Computed values

According to r²SCAN, LuCuGe in P-6m2 has a volumetric mass density of 9.62 g/cc, a decomposition energy (negative if stable) of 62 meV per atom, a crystal binding energy relative to isolated atoms of 4.68 eV per atom and a density of states at the Fermi energy of 0.40 per eV per atom.
At the r2SCAN+U level, Tl6TeO6 in R-3 shows a volumetric mass density of 9.50 g/cc and a decomposition energy (negative if stable) of -40 meV per atom.
According to r2SCAN+U, CuVSbO6 in Pc has a volumetric mass density of 5.78 g/cc and a decomposition energy (negative if stable) of 77 meV per atom.
According to r²SCAN, MnNi5As in P4/mmm has a volumetric mass density of 8.35 g/cc, a decomposition energy (negative if stable) of 45 meV per atom, a crystal binding energy relative to isolated atoms of 4.37 eV per atom and a density of states at the Fermi energy of 0.67 per eV per atom.
At the r²SCAN level, CoRu2S4 in R3m shows a volumetric mass density of 5.66 g/cc, a decomposition energy (negative if stable) of 115 meV per atom, a crystal binding energy relative to isolated atoms of 4.65 eV per atom and a density of states at the Fermi energy of 0.13 per eV per atom.
At the r2SCAN+rVV10 level, Pb3SnTe4 in Pm-3m shows a volumetric mass density of 7.72 g/cc, a decomposition energy (negative if stable) of 5 meV per atom and a crystal binding energy relative to isolated atoms of 3.28 eV per atom.
According to optB86b-vdW, Ta3MoSe8 in Pm has a volumetric mass density of 8.17 g/cc, a decomposition energy (negative if stable) of 10 meV per atom and a density of states at the Fermi energy of 0.71 per eV per atom.
At the r2SCAN+rVV10 level, CaSc2Te4 in C2/m shows a volumetric mass density of 4.87 g/cc, a decomposition energy (negative if stable) of 10 meV per atom and a crystal binding energy relative to isolated atoms of 4.52 eV per atom.
At the r²SCAN level, Ba2PtAu in Amm2 shows a volumetric mass density of 8.78 g/cc, a decomposition energy (negative if stable) of 14 meV per atom, a crystal binding energy relative to isolated atoms of 4.12 eV per atom and a density of states at the Fermi energy of 0.54 per eV per atom.
According to r²SCAN, Sc2PdAl in Fm-3m has a volumetric mass density of 4.90 g/cc, a decomposition energy (negative if stable) of 63 meV per atom and a density of states at the Fermi energy of 0.59 per eV per atom.
At the r2SCAN+rVV10 level, Hg2CdTe2S in Cmc2_1 shows a volumetric mass density of 7.10 g/cc, a decomposition energy (negative if stable) of 56 meV per atom and a crystal binding energy relative to isolated atoms of 2.13 eV per atom.
At the r2SCAN+U level, GdVO4 in I41/amd shows a volumetric mass density of 5.48 g/cc and a decomposition energy (negative if stable) of -205 meV per atom. In experiments on it, the density is 5.48 g/cm³ (zircon, single crystal).